DFT results

With the Bethe-Salpeter equation for an X-ray absorption spectrum (on r²SCAN's bands), we obtain for (NO2)B2F7 [C2] a Bethe–Salpeter O 1s photoabsorption cross section at the lowest-energy peak of 7.88 Mb.